Calculated properties

Calculations on an acetylacetonate (acac) adlayer on Ni(111) (1.32 nm² cell, acac: acetylacetonate) with RPBE//rev-vdW-DF2 (remark: not checked against measurements) yield a mean formation energy per adsorbate at 0.8 per nm², referenced to CH4(g), H2O(g) and H2(g) of 6.89 eV, a mean formation energy per adsorbate at 1.5 per nm², referenced to CH4(g), H2O(g) and H2(g) of 6.97 eV, a mean formation energy per adsorbate at 2.3 per nm², referenced to CH4(g), H2O(g) and H2(g) of 7.08 eV, a mean formation energy per adsorbate at 3.0 per nm², referenced to CH4(g), H2O(g) and H2(g) of 7.23 eV, a mean formation energy per adsorbate at 3.8 per nm², referenced to CH4(g), H2O(g) and H2(g) of 7.50 eV and a mean formation energy per adsorbate at 4.5 per nm², referenced to CH4(g), H2O(g) and H2(g) of 7.83 eV.
With r2SCAN+rVV10, we obtain for cation–anion codoped Pca2₁ HfO2 (Y on 12.5% of cation sites, F on 6.25% of anion sites) (stress-free, one quasi-random Hf28Y4O60F4 cell, uniform polarization reversal with oxygen crossing the cation planes, through Pbcm) a mean distance moved by the anions relative to the cations of 0.713 Å and an anion effective charge Z_eff averaged over its displacement of -1.89 e.
Calculations on the aqueous cleavage of the Ga-P bond of GaCl2(H2O)-PH2 (a cluster model of GaP) by H3PO4 (3 further explicit waters, etchant at 1 mol/L, a path on which the metal first binds the new group) with r2SCAN-D4/SMD//B3LYP-D4 (remark: this method missed its lab check; the change with temperature is unreliable; the metal has fewer neighbors than in many solids, so may react far more easily than its film; the metal may hold too few waters; ωB97M-V's barriers on metals are below measured ones) yield a lg(k/s⁻¹) per bond from Eyring theory at 80 °C and c(etchant) = 1 mol/L of 6.0 and a lg(k/s⁻¹) per bond from Eyring theory at 160 °C and c(etchant) = 1 mol/L of 5.3.
Calculations on the reaction SiH3(NiPr2) → SiH2(NiPr2)* + H* (SiH3(NiPr2) = (diisopropylamino)silane) at a full inhibitor layer of (dimethylamino)trimethylsilane (bound by SiMe3(NMe2) → SiC5H14N* + ½ H2; 1.9 per nm²) on clean Ru(0001) (1.57 nm² cell) with optB88-vdW//r2SCAN+rVV10 (remark: not checked against measurements; other bonds change too; the inhibitors move aside, over an unknown barrier) yield an apparent activation energy relative to the separated reactants of -1.97 eV and an energy change of reaction from isolated reactants to adsorbed products of -2.15 eV.
Calculations on a Zn atom (bonded to 4 O; 3.96 Å from the defect) at an O vacancy holding two H (charge +2; as one H on metal and a hydroxyl; the missing O was bonded to 1 In, 1 Ga and 2 Zn; nearest metals Ga at 1.8 Å, In at 2.1 Å, Zn at 2.4 Å, Zn at 2.5 Å and In at 3.5 Å) in amorphous InGaZnO4 (cooled at 270 K/ps) with DFT-r2SCAN (remark: such values missed their lab check; a learned potential made the glass) yield a ⁶⁷Zn NMR quadrupolar coupling parameter C_Q of 23.8 MHz and an electric-field-gradient (EFG) asymmetry η of 0.36.
Calculations on Mo(C6H6)2 adsorbed on β-Si3N4(0001) with 6.0 OH and 6.0 NH per nm² (1.50 nm² cell) with transition-state theory on rev-vdW-DF2//r2SCAN+rVV10 (remark: not checked against measurements; a structure isn't fully relaxed; the slab has a lower form) yield an Arrhenius activation energy for molecular desorption (250 °C) of 0.46 eV, a lg(k_des/s⁻¹), molecular desorption, T = 150 °C of 11.1, a lg(k_des/s⁻¹), molecular desorption, T = 250 °C of 12.1 and a lg(k_des/s⁻¹), molecular desorption, T = 350 °C of 12.8.
With LAK on r2SCAN geometries, we obtain for a Ga atom (bonded to 4 O at 1.83 to 1.86 Å) (the higher in coupling of 2 such) in amorphous mixed oxide of indium, gallium and zinc in the atomic proportions 1:3:2 (defect-free, quenched sample 2) (remark: such values missed their lab check; a learned potential made the glass) a C_Q(⁷¹Ga) of 19.6 MHz.
With rev-vdW-DF2, we obtain for SiH3OC(CH3)(CHC(CH3)(O)) adsorbed on Si-terminated MnP-type RhSi(011) (axes b < a < c) (remark: a lower, chelated state may have been missed) a vibrational zero-point energy change accompanying adsorption of -0.03 eV, a q_ads (Bader) of -1.34 e, a Δφ on adsorption at 1.58 nm² per adsorbate of -0.11 eV and a highest-frequency harmonic mode of the adsorbate of 3077 cm-1.
With r2SCAN-D4//ωB97X-D3(BJ), we obtain for the gas-phase ion-pair formation e⁻ + CHFBr2 → CHBr2⁺ + F⁻ + e⁻ (remark: not checked against measurements) a thermodynamic threshold energy at 0 K of 9.31 eV.
With DFT-HSE06, we obtain for Ir on Si's site in α-quartz SiO2 [P3221] (net spin 3 μB at charge 0 and 2 μB at charge -1, in a metastable form at charge -1) (remark: such energies were too low in their lab check) a vertical emission energy for radiative capture of an electron by the defect in charge state 0 of 2.43 eV, a vertical defect-to-conduction-band transition energy, initial charge -1 of 4.50 eV, a photon energy of vertical emission on hole capture at charge -1, if radiative of 3.32 eV and an E_abs for hole photoemission to the valence band from q = 0 (vertical) of 5.39 eV.
With optB88-vdW//rev-vdW-DF2, we obtain for a cod adlayer on Ir(211) (1.82 nm² cell, cod: 1,5-cyclooctadiene) (remark: not checked against measurements; a forced packing, past saturation) an average E_ads at 3.8 adsorbates/nm², negative for exothermic adsorption of -1.55 eV.
Calculations on a C atom (in a molecule with no bond to the surface; bonded to 3 H and Si; C-Si 1.84 Å) of intact adsorbed SiMe3Cl on OH-terminated amorphous Al2O3 (7.2 OH nm⁻²) (coverage 0.90 per nm²) with r2SCAN+rVV10 (remark: one small patch, and a learned potential made the glass; the surface is metastable, as it has a lower form; at best metastable, as a reacted form is lower) yield a C–H bond length of 1.09 Å and a perpendicular height above the outermost heavy atom of the adsorbate-free substrate of -0.3 Å.
Calculations on Al(N(CH3)2)Br2(ads) on Al3Ta(110) with outermost Al layer with rev-vdW-DF2 yield a vibrational zero-point energy change accompanying adsorption of 0.02 eV, a q_ads (Bader) of -0.92 e, a Δφ on adsorption at 1.4 nm² per adsorbate of 0.10 eV and a highest-frequency harmonic mode of the adsorbate of 3001 cm-1.
Calculations on one Au atom on free-standing pristine monolayer 1H-WSe2, at 2% biaxial tension with rev-vdW-DF2 on r2SCAN+rVV10 geometries (remark: the same calculation in r2SCAN+rVV10 missed its lab check) yield a binding energy at the most stable site, relative to the free atom (positive = bound) of 0.87 eV and an ETS − E_free atom for penetration through the sheet of 2.33 eV.
Calculations on the [Cu(H2PO2)(H2O)5]⁺ cation in water (octahedral, doublet, ligand bound by 1 O; ligand, in any protonation state: hypophosphite) with B3LYP-D4/C-PCM with no outer waters yield a distance between copper and the coordinating oxygen of the ligand of 1.957 Å, a shortest Cu–O(aqua) bond length of 2.032 Å and a longest Cu–water bond distance of 2.366 Å.
With r2SCAN+rVV10, we obtain for single Ni atom on unsupported 1H-phase MoSe2 monolayer with a Mo vacancy and three of the Se atoms bonded to it also missing, cut from the upper face (at the transition state for passing through) (remark: the top is a crossing of two electronic states) a deformation energy of the sheet of 0.60 eV.